Calculated properties

r²SCAN predicts that a substitutional Pd impurity at the Al site (Pd_Al) in B1 AlN (1 of 27 replaced) has a substitution energy E_sub of 6.6 eV.
HSE06 gives C substituting for Si (site 2 of 4) in HfTi4Mo3Si8 (Pmm2) (1 in 16) a substitution energy E_sub of 1.4 eV.
HSE06 gives a substitutional Mn impurity at the Mo site (Mn_Mo) (4-fold site) in beta′-MoO3 (1 of 8 replaced) (remark: doubtful: it includes the strain energy of another functional's geometry) a substitution energy E_sub of 6.4 eV.
r²SCAN gives a substitutional Al impurity at the Pb site (Al_Pb) in triclinic Sn2CdPbSe4 (#2) (1 of 4 replaced) a substitution energy E_sub of 0.4 eV.
MS-B86bl predicts that a substitutional Sn impurity at the Si site (Sn_Si) in tetragonal Ni2ZrSi2 (#139) (1 of 10 replaced) (remark: doubtful: it includes the strain energy of another functional's geometry) has a substitution energy E_sub of 1.7 eV.
r2SCAN+D4 gives Cd substituting for Ag in K2AgSb (Cmcm) (1 in 8) (remark: doubtful) a substitution energy E_sub of 0.6 eV.
MACE-MPA-0 (machine-learned potential) predicts that B substituting for Be in BeH2O2 (P212121) (1 in 8) has a substitution energy E_sub of 1.1 eV.
MACE-MPA-0 (machine-learned potential) predicts that a substitutional Na impurity at the Sr site (Na_Sr) (3-fold site) in hexagonal Sr7H12Cl2 (#174) (1 of 14 replaced) has a substitution energy E_sub of 0.8 eV.
GGA-PBEsol predicts that Cl substituting for Se in Ag2HgSnS2Se2 (C2) (1 in 8) has a substitution energy E_sub of -0.1 eV.
BEEF-vdW predicts that Be substituting for Mg in Mg3N2 (Ia-3) (1 in 24) (remark: doubtful: it includes the strain energy of another functional's geometry) has a substitution energy E_sub of 0.6 eV.
HSE06 gives a substitutional Ir impurity at the Cr site (Ir_Cr) in A15 Cr3Si (1 of 24 replaced) (remark: doubtful: it includes the strain energy of another functional's geometry) a substitution energy E_sub of -0.6 eV.
MACE-MPA-0 (machine-learned potential) predicts that Al substituting for Sn in ZrSnS2Se2 (Cc) (1 in 4) has a substitution energy E_sub of -0.7 eV.
OFR2 predicts that a substitutional Ni impurity at the Ti site (Ni_Ti) (12-fold site) in tetragonal Ti5Se4 (#87) (1 of 15 replaced) (remark: doubtful: it includes the strain energy of another functional's geometry) has a substitution energy E_sub of 0.8 eV.
HSE06 gives a substitutional Re impurity at the As site (Re_As) (6-fold site) in monoclinic As2Se3 (#12) (1 of 12 replaced) (remark: doubtful: it includes the strain energy of another functional's geometry) a substitution energy E_sub of 0.4 eV.
PET-OMat-S (machine-learned potential) gives a substitutional Ag impurity at the Pd site (Ag_Pd) (site 1 of 4) in tetragonal Sn2CuPd9 (#123) (1 of 18 replaced) a substitution energy E_sub of 0.0 eV.
mBEEF predicts that a substitutional Ag impurity at the Mg site (Ag_Mg) in tetragonal Pd2YMg (#123) (1 of 8 replaced) (remark: doubtful: it includes the strain energy of another functional's geometry) has a substitution energy E_sub of 1.0 eV.